DFT-r2SCAN predicts that the perfect basal screw dislocation in AlN (P63mc) (Burgers vector 1/3⟨11-20⟩, line along ⟨11-20⟩, core structure: shuffle set, in the middle of a six-membered ring, dipole array with cores 15 Å apart) (remark: not checked against measurements) has a core energy for a core radius of one Burgers vector of 0.928 eV/Å, a line energy of the dislocation, sum of core energy and elastic strain energy of 1.557 eV/Å, an elastic energy prefactor Kb²/(4π) of the dislocation line of 0.620 eV/Å and a ΔV/L of the dislocation of 1.1 Å³/Å. DFT-r2SCAN predicts that the 30° Shockley partial dislocation in zinc(II) selenide (ZnSe) (F-43m, No. 216) (Burgers vector b = 1/6⟨112⟩, ξ = ⟨110⟩, glide on (111), lowest-energy core configuration among those tried, dipole supercell, d_core–core = 19 Å) (remark: not checked against measurements) has an E_c at r_0 = b, Se/Zn core average of 0.147 eV/Å, an average line energy of the Se- and Zn-terminated dislocation cores, sum of core, elastic strain and fault terms of 0.310 eV/Å, an elastic energy prefactor Kb²/(4π) of the dislocation line of 0.084 eV/Å and a dislocation excess volume per unit length (average of Se and Zn cores) of 1.6 Å³/Å. DFT-r2SCAN predicts that the threading edge dislocation (TED) in carborundum (SiC) (P6_3mc, No. 186) (4H polytype, b = 1/3⟨11-20⟩, line direction [0001], slip plane (1-100), lowest-energy core found, dislocation dipole with core separation 11 Å) (remark: not checked against measurements; depends a little on where the elastic correction puts the line) has an average core energy of the two nonequivalent dislocation cores, with core cutoff radius equal to the Burgers vector magnitude b of 1.015 eV/Å. DFT-r2SCAN gives the negative Frank partial dislocation in zinc(II) sulfide (ZnS) (F-43m, No. 216) (Burgers vector b = 1/3⟨111⟩, dislocation line ∥ ⟨110⟩, stacking fault plane (111), most stable core found, periodic dipole array, core–core distance 19 Å) (remark: not checked against measurements) an E_c at r_0 = b, S/Zn core average of 0.894 eV/Å, an average line energy of the S- and Zn-terminated dislocation cores, sum of core, elastic strain and fault terms of 1.043 eV/Å, an elastic energy prefactor Kb²/(4π) of the dislocation line of 0.260 eV/Å and a dislocation excess volume per unit length (average of S and Zn cores) of 0.8 Å³/Å.